* CH3CH2CH2CH2 adsorbed on Rh(111): rev-vdW-DF2 d_min(C–Rh), adsorbate C to surface Rh 2.10 angstrom, r(C–C) within the adsorbate 1.52 angstrom